DFT results

[LDA] RhBiS2 (R-3m), Cl on the S site (ClS), site fraction 1/14 (remark: doubtful: it includes the strain energy of another functional's geometry): substitution energy = 0.07 eV
[SOGGA] NaZnSeH (R-3m), neutral Se-site vacancy (VSe), 32-site supercell, all Δμ = 0 relative to the elemental phases: formation energy = 3.49 eV
[PET-OMat-S (machine-learned potential)] Fe3Co2Ni (P3m1), (11-20) surface, film thickness 7.3 Å (remark: not the ground state): surface energy = 2.41 J/m²
[HSE06] Sc2Ni6Si (P-3m1), (0001) surface, film thickness 10.6 Å: density of states within about 0.2 eV of the Fermi level = 0.213 states/eV per atom
[PBEsol] Au13In3 (P-6m2), Cd on the In site (CdIn) (site 1 of 2), site fraction 1/6: density of states within about 0.4 eV of the Fermi level = 0.290 states/eV per atom
[r2SCAN] Co2NiCu (P3m1): formation energy = 0.04 eV per atom
[PBEsol] ScTiCo2 (P4/mmm), (110) surface, film thickness 8.4 Å: net magnetic moment = 0.00 μB per atom
[r²SCAN+SOC] SrScSn (P4/nmm), (100) surface, film thickness 4.8 Å: work function = 2.74 eV
[HSE06] Hf2Ru6C (Fm-3m), neutral Ru-on-Hf antisite, 36-atom cell: density of states within about 0.4 eV of the Fermi level = 0.521 states/eV per atom
[r2SCAN] In3AlP3Sb (Cm), neutral P-on-Al antisite (PAl), 32-site supercell, all Δμ = 0 relative to the elemental phases: formation energy = 2.55 eV
[r2SCAN] Ag5Se2S (Imm2), (100) surface, film thickness 4.4 Å (remark: doubtful): density of states within about 0.2 eV of the Fermi level = 0.318 states/eV per atom
[r²SCAN+D3(BJ)] Zn2GeO4 (R-3), neutral O vacancy (site 2 of 4), 42-atom cell: computed widest gap near the Fermi level = 2.680 eV, computed gap between filled and empty levels = 2.680 eV [experiment: undoped Zn2GeO4 (R-3): band gap = 4.68 eV]
[PBEsol] CoPtCu2 (P4mm): longitudinal speed of sound in a polycrystal = 4.938 km/s, transverse speed of sound in a polycrystal = 2.553 km/s, elastic Debye temperature = 370.1 K
[HSEsol] Al2TeSe4 (I4/m), (101) surface, film thickness 9.7 Å: computed band gap = 2.28 eV
[LDA] NaTePO5 (P-1), S on the O site (SO) (site 5 of 5), site fraction 1/20 (remark: doubtful: it includes the strain energy of another functional's geometry): substitution energy = 3.93 eV
[r²SCAN+D3(BJ)-ATM+SOC] Mg4Ag3Sn (R-3m), (11-20) surface, film thickness 11.8 Å (remark: doubtful: it includes the strain energy of another functional's geometry): surface energy = 0.89 J/m²
[r2SCAN] Cr3Ru (P4/mmm), (110) surface, film thickness 6.0 Å (remark: doubtful): surface energy = 2.39 J/m²
[r²SCAN+rVV10] Co6NiCu3 (P3m1), Pd on the Cu site (PdCu) (site 1 of 3), with 16.7% palladium: density of states within about 0.4 eV of the Fermi level = 0.726 states/eV per atom, spin polarisation near the Fermi level = -61.25 %, net spin moment of the cell = 23.18 μB, largest spin moment on one atom = 1.976 μB
[MVS] Pd2TeSe6 (P-31m): density of states within about 0.2 eV of the Fermi level = 0.436 states/eV per atom
[optPBE-vdW] VMnCoSi (F-43m), (110) surface, 4.0 Å film (remark: doubtful): density of states within about 0.2 eV of the Fermi level = 0.884 states/eV per atom, spin polarisation near the Fermi level = -26.81 %, largest spin moment on one atom = 1.070 μB
[OFR2] LaZn2GaGe (Imm2): density of states within about 0.2 eV of the Fermi level = 0.278 states/eV per atom
[r2SCAN] RbAgS3 (C2/c): formation energy = -0.53 eV per atom
[HSE06] Ca3Mg2Al (P4/mmm), (110) surface, film thickness 8.1 Å: density of states within about 0.2 eV of the Fermi level = 0.580 states/eV per atom
[HISS] A15 Ta3Sn, W on the Sn site (WSn), site fraction 1/8: density of states within about 0.4 eV of the Fermi level = 0.666 states/eV per atom